Q: What does r2SCAN give for an O atom (bonded to 2 In, 1 Ga and 1 Zn; 2.66 Å from the defect) at an O vacancy holding two H (charge 0; as two H on metals; the missing O was bonded to 2 Ga and 1 Zn; nearest metals Zn at 1.8 Å, Ga at 2.0 Å, Ga at 2.2 Å, In at 3.6 Å and Zn at 3.7 Å) in amorphous InGaZnO4 cooled from the melt at 270 K/ps (remark: not checked against measurements; a learned potential made the glass; includes a lasting rearrangement of the glass; with the core hole its sign may differ)?
A: The ΔEB(O 1s, initial state) with respect to the pristine-film O average is 0.28 eV and the defect-induced initial-state shift in the O 1s binding energy of the same atom is -0.28 eV.